First-principles data

1. CH3O on Ru(0001) at an initial Cp coverage of 1.9 nm⁻², 1.59 nm² cell: rev-vdW-DF2 (remark: this method missed its lab check on clean surfaces; the clean surface's cell may differ in width) change in adsorption energy relative to the clean surface (positive = weaker binding) 0.13 eV